## CdVF4 (space group P2/c, monoclinic)
r²SCAN results
total magnetic moment per atom: 0.00 μB/atom

## CuSbSCl2 (space group Cmcm, orthorhombic)
HSE06+D3 results
total magnetic moment per atom: 0.00 μB/atom

## Co2TeO6 (space group P-31m, trigonal)
r2SCAN+U results
total magnetic moment per atom: 0.00 μB/atom

## CsCuCl3 (space group R-3)
r2SCAN+rVV10 results
total magnetic moment per atom: 0.00 μB/atom

## TlAgPbTe2 (space group R-3m, rhombohedral)
r2SCAN+rVV10 results
total magnetic moment per atom: 0.00 μB/atom

## Li7Rh5Ir2B4 (space group Amm2, orthorhombic)
r²SCAN results
total magnetic moment per atom: 0.00 μB/atom

## LiNiPd2 (space group I4/mmm)
r²SCAN results
total magnetic moment per atom: 0.34 μB/atom

## SrMnO3 (space group C2/c, monoclinic)
r2SCAN+U results
total magnetic moment per atom: 0.00 μB/atom